Simulation summary

baddeleyite (ZrO₂), point defect Cr_Zr, charge 0, spin 1, about C1 symmetry, nucleus: O with 1 Cr at 1.80 Å and 2 Zr at 2.15 to 2.20 Å, 1.8 Å from the atom with the most spin by HSE -> ¹⁷O isotropic hyperfine coupling constant 5.46 MHz, A_dip(¹⁷O) (A∥ = A_iso + 2A_dip) -5.98 MHz, ¹⁷O C_Q -3.20 MHz, EFG asymmetry parameter η 0.50, Voronoi spin population of the atom -0.028 electrons, integrated s spin density inside the atomic PAW sphere -0.002 electrons